| Compound | Symmetry | Case | Method | Remark | Result |
|---|---|---|---|---|---|
| trigonal ordered InSe₀.₅S₀.₅ | #156 | electron transport | r2SCAN + spin-orbit coupling | The undoped crystal's own electrons and holes change the coefficient by 10 μV/K or more up to 10¹⁸ per cm³ at 900 K, and the second set's often at heavier doping and lower temperature too. Those values hang on the gap, and on giving electrons and holes the same relaxation time. r2SCAN usually makes a gap too narrow. HSE06 gives these bands a gap of 1.04 eV | S (300 K, doping 1e+18 cm⁻³) -298 μV K⁻¹; S (300 K, doping 1e+19 cm⁻³) -124 μV K⁻¹; S (300 K, doping 1e+20 cm⁻³) -68 μV K⁻¹ |
| monoclinic ZnC₂O₄N₄H₆ (zinc hydrazinecarboxylate) | #7 | electron transport | r2SCAN + spin-orbit coupling | - | S (300 K, doping 1e+18 cm⁻³) -596 μV K⁻¹; S (300 K, doping 1e+19 cm⁻³) -398 μV K⁻¹; S (300 K, doping 1e+20 cm⁻³) -206 μV K⁻¹; S (300 K, doping 1e+21 cm⁻³) -57 μV K⁻¹ |
| Sr2CaP2 | Cmc21 | electrons | r2SCAN + spin-orbit coupling | - | S (300 K, doping 1e+18 cm⁻³) -409 μV K⁻¹; S (300 K, doping 1e+19 cm⁻³) -218 μV K⁻¹; S (300 K, doping 1e+20 cm⁻³) -74 μV K⁻¹; S (300 K, doping 1e+21 cm⁻³) -46 μV K⁻¹ |
| orthorhombic AlOCl (aluminum oxychloride) | #59 | electron transport | r2SCAN + spin-orbit coupling | - | S (300 K, doping 1e+18 cm⁻³) -376 μV K⁻¹; S (300 K, doping 1e+19 cm⁻³) -188 μV K⁻¹; S (300 K, doping 1e+20 cm⁻³) -56 μV K⁻¹ |
| Ba3Bi2Te2S4 | R-3m | electrons | r2SCAN + spin-orbit coupling | The undoped crystal's own electrons and holes change the coefficient by 10 μV/K or more up to 10¹⁸ per cm³ at 600 K and up to 10¹⁹ at 900 K, and the second set's often at heavier doping and lower temperature too. Those values hang on the gap, and on giving electrons and holes the same relaxation time. r2SCAN usually makes a gap too narrow. HSE06 gives these bands a gap of 0.33 eV | S (300 K, doping 1e+18 cm⁻³) -291 μV K⁻¹; S (300 K, doping 1e+19 cm⁻³) -108 μV K⁻¹; S (300 K, doping 1e+20 cm⁻³) -29 μV K⁻¹ |
| rhombohedral ordered GeTe₀.₇₅Se₀.₂₅ | #160 | hole carriers | r2SCAN + spin-orbit coupling | The undoped crystal's own electrons and holes change the coefficient by 10 μV/K or more up to 10¹⁹ per cm³ at 600 K and up to 10²⁰ at 900 K, and the second set's often at heavier doping and lower temperature too. Those values hang on the gap, and on giving electrons and holes the same relaxation time. r2SCAN usually makes a gap too narrow. HSE06 gives these bands a gap of 0.42 eV | S (300 K, doping 1e+18 cm⁻³) 495 μV K⁻¹; S (300 K, doping 1e+19 cm⁻³) 306 μV K⁻¹; S (300 K, doping 1e+20 cm⁻³) 135 μV K⁻¹; S (300 K, doping 1e+21 cm⁻³) 34 μV K⁻¹ |
| tetragonal ordered MgTe₀.₅Se₀.₅ | #122 | hole carriers | HSE06 + spin-orbit coupling | - | S (300 K, doping 1e+18 cm⁻³) 540 μV K⁻¹; S (300 K, doping 1e+19 cm⁻³) 347 μV K⁻¹; S (300 K, doping 1e+20 cm⁻³) 189 μV K⁻¹; S (300 K, doping 1e+21 cm⁻³) 79 μV K⁻¹ |
| tetragonal calcium zinc oxide (Ca₃ZnO₄) | #123 | electron transport | HSE06 + spin-orbit coupling | - | S (300 K, doping 1e+18 cm⁻³) -375 μV K⁻¹; S (300 K, doping 1e+19 cm⁻³) -188 μV K⁻¹; S (300 K, doping 1e+20 cm⁻³) -56 μV K⁻¹ |